Calculated properties

r2SCAN+rVV10 gives the clean W(110) surface after uptake of 7.1 Br atoms/nm² (0.85 nm² cell) (remark: from a provisional projection) a mean ICOHP of the intact W–W back bonds before modification, for surface W bonded to 1 Br of the added atoms of -2.60 eV and a mean ICOHP of the intact W–W back bonds after modification, for surface W bonded to 1 added Br of -2.55 eV.